DFT results

formula & space group & method & theoretical bandgap [eV] \\
\hline
cubic CuNi4InSe8 & #216 & hybrid DFT (HSE06) & 0.00 \\
Nb8Fe & Fmmm & DFT (r2SCAN) & 0.00 \\